formula	symmetry	case	functional	remark	result
TiSnS2Se2	Pm	sheet, 2 layers thick	DFT (LDA)	doubtful: it includes the strain energy of another functional's geometry	energy of cleavage 0.27 J/m²
W2MoVS8	Pmm2	Re_{W} (site 1 of 2), sublattice concentration 1/4	DFT (LDA)	-	electronic DOS in a window of about ±0.4 eV centered on the Fermi energy 0.215 states/eV per atom
Sc4AlInN6	C2/m	-	DFT-PBE	-	computed E_g 0.94 eV
ordered In0.8Ga0.2Sb	I-4m2	-	MACE-MPA-0 (machine-learned potential)	-	bulk modulus K 42 GPa
Ba2TiNbS6	P-3m1	(10-10) surface, 5.8 Å film	DFT (LDA)	-	computed E_g 0.00 eV
LiAuS	Fddd	neutral V_{S}, cell size N_atoms = 24	HSE06@PBE	-	computed widest DOS gap near the Fermi level E_F 2.179 eV; computed highest occupied to lowest unoccupied eigenvalue gap 2.179 eV
ScTiN2	P3m1	-	PET-OMAD-S (machine-learned potential)	-	ΔE_f -2.04 eV per atom
Ag6InSn	P4/mmm	-	DFT-PBE	-	lattice constant a 4.290 Å; lattice parameter c 8.355 Å
SnGeSiN4 (0 1 0) surface	P21/m	7.8 Å thick film	DFT (LDA)	-	conduction band minimum below the vacuum level 5.71 eV
WRuN	P4/nmm	(100) surface, 4.2 Å film	MACE-MPA-0 (machine-learned potential)	-	E_surf 2.56 J/m²
TaS2	R-3m	sheet, 3 layers	PBE+D3(BJ)	-	energy of cleavage 0.56 J/m²
ordered In0.6Ga0.4P0.2As0.8	Cm	neutral V_{Ga} (site 1 of 2), cell size N_atoms = 30	DFT-PBE	doubtful: the moment doesn't fit the electron count, so bands are partly filled on this k-mesh	computed highest occupied to lowest unoccupied eigenvalue gap 0.000 eV